Mg₂Te₃ (C2/c, monoclinic), at T = 300 K
functional: r²SCAN+rVV10
κph: 1.4 W/mK
phonon thermal conductivity of the isotopically pure crystal: 1.4 W/mK
lattice contribution to the thermal conductivity with 100 nm grains: 1.1 W/mK
phonon thermal diffusivity Dph: 1.0 mm²/s
constant-volume heat capacity: 1.38 MJ/(m³ K)
specific-heat-weighted anharmonic phonon linewidth in percent of frequency: 3.2